[optB88-vdW//r2SCAN+rVV10] amorphous WO3 with 4.1 OH per nm² (a model of tungsten's native oxide), tricarbonyl(trimethylenemethane)ruthenium adsorbed on a full inhibitor layer of (dimethylamino)trimethylsilane (bound by SiMe3(NMe2) + H* → SiC3H9* + C2H7N; 2.7 per nm²), less one molecule per cell,, 1.46 nm² cell (remark: not checked against measurements; one patch of a glass that a learned potential made): adsorption energy for molecular (undissociated) adsorption, negative if favourable = -0.94 eV
[ωB97M-V//r2SCAN+rVV10] non-crystalline Si3N4 with 4.3 surface NH2 and 4.3 surface NH per square nanometer, bis(cyclopentadienyl)ruthenium adsorbed on a full inhibitor layer of acetylacetone (enol) (bound by Hacac + NH2* → C5H7O2* + NH3; 3.4 per nm²), less one molecule per cell,, simulation cell cross-section 1.16 nm² (remark: not checked against measurements; one patch of a glass that a learned potential made; the slab has a lower form): adsorption energy for molecular (undissociated) adsorption, negative if favourable = -0.81 eV
[ωB97M-V//r2SCAN+rVV10] amorphous Al2O3 with 7.2 OH per nm², H2 adsorbed on a full inhibitor layer of acetylacetone (enol) (bound by Hacac + OH* → C5H7O2* + H2O; 3.6 per nm²), 1.11 nm² cell (remark: r2SCAN+rVV10 missed its lab check on layers' densities and losses; one patch of a glass that a learned potential made; the slab has a lower form): adsorption energy for molecular (undissociated) adsorption, negative if favourable = -0.16 eV
[HSE06-D3(BJ)//r2SCAN+rVV10] amorphous SiO2 with 4.1 OH/nm², bis(ethylcyclopentadienyl)ruthenium adsorbed on a full inhibitor layer of butanoic acid (bound by nPrCOOH + OH* → C4H7O2* + H2O; 3.4 per nm²), less one molecule per cell,, simulation cell cross-section 1.45 nm² (remark: not checked against measurements; one patch of a glass that a learned potential made; the slab has a lower form): adsorption energy for molecular (undissociated) adsorption, negative if favourable = -0.79 eV
[ωB97M-V//r2SCAN+rVV10] amorphous HfO2 with 6.7 OH/nm², tricarbonyl(trimethylenemethane)ruthenium adsorbed on a full inhibitor layer of acetic acid (bound by AcOH + OH* → C2H3O2* + H2O; 6.7 per nm²), less one molecule per cell,, simulation cell cross-section 1.19 nm² (remark: not checked against measurements; one patch of a glass that a learned potential made): adsorption energy for molecular (undissociated) adsorption, negative if favourable = -0.56 eV
[optB88-vdW//r2SCAN+rVV10] clean C54-TiSi2(001), MoCl5 adsorbed, simulation cell cross-section 1.57 nm² (remark: not checked against measurements; the slab has a lower form): adsorption energy for molecular (undissociated) adsorption, negative if favourable = -7.00 eV
[rev-vdW-DF2//r2SCAN+rVV10] clean (111) facet of Cu, RuO4 adsorbed on a full inhibitor layer of acetic acid (bound by AcOH → C2H3O2* + ½ H2; 6.7 per nm²), less one molecule per cell,, simulation cell cross-section 1.48 nm² (remark: not checked against measurements; the inhibitors move aside, over an unknown barrier): adsorption energy for molecular (undissociated) adsorption, negative if favourable = -1.55 eV
[optB88-vdW//r2SCAN+rVV10] model of the native oxide film on cobalt, wurtzite CoO(0001) with bridging OH at a surface density of 5.7 nm⁻², HfCl4 adsorbed on a full inhibitor layer of acetic acid (bound by AcOH + OH* → C2H3O2* + H2O; 5.7 per nm²), less one molecule per cell,, simulation cell cross-section 1.40 nm² (remark: not checked against measurements; includes a rearrangement of the surface; this method nearly closes the oxide's gap): adsorption energy for molecular (undissociated) adsorption, negative if favourable = -2.07 eV